| formula | system | method | remark | harmonic vibrational wavenumber ν̃ [1/cm] |
|---|---|---|---|---|
| α-cristobalite SiO2(101) surface with 4.9 single silanol groups per nm² | band of the O-H stretch of weakly hydrogen-bonded OH bonded to Si (the highest in wavenumber of 3 such; one mode per cell) at the reacting site after the step O-H* + HfCp2Cl2 → O-Hf(C5H5)2Cl* + HCl, computational cell 1.6 nm² in area | rev-vdW-DF2 | such values missed their lab check in r2SCAN+rVV10; the product may have lower forms | 3661 |